* monoclinic Mo1 S1 Se3 W1 (P2<sub>1</sub>/m, #11), nanosheet, thickness 1 layer: r2SCAN+D3(BJ) formation energy from the elements -0.68 eV/atom
* tetragonal Cs2 H4 Pd1 (P4<sub>2</sub>/mnm, #136): BLYP formation energy from the elements -0.47 eV/atom
* tetragonal As4 Ge1 Sn1 Zn2 (I-4, #82): GGA-PBEsol formation energy from the elements -0.13 eV/atom
* IrB2 (Pmmn): HSE06 hybrid DFT (remark: doubtful: it includes the strain energy of another functional's geometry) formation energy from the elements -0.15 eV/atom
* monoclinic Ag2 Cu3 In1 (Cm, #8): GGA-PBEsol formation energy from the elements 0.05 eV/atom
* monoclinic S4 Sn1 V1 (P2/c, #13): DFT-LDA (remark: doubtful: it includes the strain energy of another functional's geometry) formation energy from the elements -0.69 eV/atom
* orthorhombic Ru2 Si4 Ti3 V1 (Amm2, #38): r2SCAN meta-GGA formation energy from the elements -0.75 eV/atom
* La2AgAs2S (C2/m): SevenNet-0 (machine-learned potential) formation energy from the elements -1.24 eV/atom
* orthorhombic Al1 Cu1 Pd1 Pt1 (Fmmm, #69): r2SCAN meta-GGA formation energy from the elements -0.69 eV/atom
* tetragonal Pd4 Si2 Sr1 (P4<sub>2</sub>/mnm, #136): PET-OMAD-S (machine-learned potential) formation energy from the elements -0.76 eV/atom
* monoclinic Al1 Ba6 In2 Sn3 (Cm, #8): vdW-DF (remark: doubtful: it includes the strain energy of another functional's geometry) formation energy from the elements -0.39 eV/atom
* monoclinic Al2 Ga1 La2 Si3 (Pm, #6): PET-MAD-S 1.6 (machine-learned potential) formation energy from the elements -0.51 eV/atom
* cubic C1 In2 Ni6 (Fm-3m, #225): r2SCAN+rVV10 formation energy from the elements -0.13 eV/atom
* tetragonal Ge2 Mn1 Pd1 Sr1 (I-4m2, #119): rev-vdW-DF2 (remark: doubtful: it includes the strain energy of another functional's geometry) formation energy from the elements -0.51 eV/atom
* tetragonal Al1 Au8 (I4/mmm, #139): HSE06 hybrid DFT formation energy from the elements -0.10 eV/atom
* triclinic Fe1 Ru1 Sc10 (P-1, #2): DFT-LDA (remark: doubtful: it includes the strain energy of another functional's geometry) formation energy from the elements -0.12 eV/atom
* tetragonal Co3 Ge4 Ni1 Pd4 (I-42m, #121): SevenNet-l3i5 (machine-learned potential) formation energy from the elements -0.40 eV/atom
* Ni2PtF8 (C2/m): GAM (remark: not the ground state; doubtful: it includes the strain energy of another functional's geometry) formation energy from the elements -1.53 eV/atom
* trigonal Cl2 Ge1 Y2 (P-3m1, #164), nanosheet, thickness 1 layer: rVV10 formation energy from the elements -1.73 eV/atom
* hexagonal Co1 Cs1 F3 (P6<sub>3</sub>/mmc, #194): HSE06 hybrid DFT (remark: doubtful: the run may have ended in a false, metastable or unconverged electronic or spin state) formation energy from the elements -2.66 eV/atom
* Ti6Ga2C (Fm-3m): r2SCAN meta-GGA (remark: doubtful) formation energy from the elements -0.53 eV/atom
* orthorhombic Ge1 La1 Pd1 Si1 (Amm2, #38): rev-vdW-DF2 (remark: doubtful: it includes the strain energy of another functional's geometry) formation energy from the elements -0.80 eV/atom
* tetragonal Al4 Co1 Cu2 Pt1 (I4/mmm, #139): GGA-PBEsol formation energy from the elements -0.50 eV/atom
* tetragonal Ce1 P2 Ru2 (I4/mmm, #139): SevenNet-l3i5 (machine-learned potential) formation energy from the elements -1.04 eV/atom